crystal	space group	system	method	remark	result
NiO bulk phase	Fm-3m	etch reaction NiO(s) + 2 HCl(g) + 2 NMe3(g) → NiCl2(NMe3)2(g) + H2O(g)	ωB97M-V//r2SCAN+rVV10	only r2SCAN+rVV10 has a lab check's verdict	total reaction energy per atom removed -1.62 eV
surface reaction CH3CH2OH_ads → CH3CHOH_ads + H_ads on Ir(111) with 11.6 × 10¹⁴ cm⁻² of preadsorbed F	-	in-plane cell area 1.03 nm²	rev-vdW-DF2	this method missed its lab check on clean surfaces' barriers	forward barrier Ea,fwd, referenced to the adsorbed reactant 0.71 eV; ETS − E(separately adsorbed products) 0.78 eV; ΔΔE_TS (covered − clean, each vs. gas phase) -1.32 eV
B-doped wurtzite Al0.75Sc0.25N with B on 8.33% of cation sites	-	(0001) film, +3% epitaxial strain, one Al32Sc12B4N48 SQS supercell	HSE06 on r2SCAN+rVV10 geometries	this method missed its lab check	computed band gap (counting any defect levels) 3.10 eV
gas-phase dissociative ionization e⁻ + SH(OEt) → SH⁺ + OEt + 2 e⁻	-	-	ωB97M-V//ωB97X-D3(BJ)	not checked against measurements; a structure keeps a stray imaginary mode	thermochemical threshold Eth(0 K) 12.92 eV
the gas-phase silylation SiH2Cl2 + Si2H6 → SiH3SiH2Cl + SiH3Cl	-	-	ωB97M-V//ωB97X-D3(BJ)	-	κ_Eck at 100 °C for the highest-lying TS 1; κ_Eck at 200 °C for the highest-lying TS 1; κ_Eck at 300 °C for the highest-lying TS 1; κ_Eck at 400 °C for the highest-lying TS 1
amorphous InGaZnO4 quenched at 3 K/ps	-	Ga atom (bonded to 4 O; 3.62 Å from the defect) at an O vacancy holding one H (charge +1; as H on metal; the missing O was bonded to 3 In; nearest metals In at 1.9 Å, In at 2.2 Å, In at 2.3 Å, Ga at 2.9 Å and Ga at 3.5 Å)	LAK on r2SCAN geometries	such values missed their lab check; a learned potential made the glass; the sign means little, as η is near 1	NQCC C_Q for Ga-71 -22.1 MHz
bare, unpassivated (110) RuAl	-	I atom (in ISi; bonded to Si) of reacted SiI4 (split into ISi (on Ru) and 3 × I (on Ru)), adsorbate coverage of 1.00 per nm²	r2SCAN ΔSCF on r2SCAN+rVV10 geometries	its lab check passed, but had no case like this; other products may be lower; a charge-transfer final state, so the main line may lie higher	EB(I 3d5/2) (EF = 0, calibrated to one experimental line) 619.62 eV
reaction CN* → C* + N* on Al-terminated θ-CuAl2(001)	-	-	harmonic transition-state theory on r2SCAN+rVV10//rev-vdW-DF2	the same calculation in rev-vdW-DF2 missed its lab check on barriers; the surface itself rearranges	base-10 logarithm of the forward reaction rate constant in s⁻¹ at 200 °C -4.6; base-10 logarithm of the forward reaction rate constant in s⁻¹ at 300 °C -1.7; base-10 logarithm of the forward reaction rate constant in s⁻¹ at 400 °C 0.4; log10 of the reverse reaction rate per site in s⁻¹ at unit coverages and 300 °C -6.6